DFT results

crystal & case & functional & E_⊥(Pt) at t = 214.26 fs [eV] & E_⊥(Pt) at t = 286.26 fs [eV] \\
\hline
bare Pt(100) & recoil ejection of Pt from the surface, kick along the outward normal to the Pt atom, which has 8 Pt-Pt bonds to the surface and is outermost, 1.23 nm² cell at 0 K, one trajectory after a recoil of 7.418 eV & r2SCAN molecular dynamics & 0.63 & 0.41 \\